Al(CH3)3 adsorbed on Mo(110) precovered with 7.1 F per nm², 1.12 nm² cell by rev-vdW-DF2 (remark: this method missed its lab check on clean surfaces; the layer rearranges into a higher form than its reference, and a lower one may exist; an adsorbed state may be short-lived) -> ΔE_ads relative to the clean surface (positive = weaker adsorption) 0.39 eV
NH2 adsorbed on Ru(0001) precovered with 1.3 dmpd per nm², 1.59 nm² cell, dmpd: 2,4-dimethylpentadienyl by rev-vdW-DF2 (remark: this method missed its lab check on clean surfaces; the clean surface's cell may differ in width) -> ΔE_ads relative to the clean surface (positive = weaker adsorption) 0.12 eV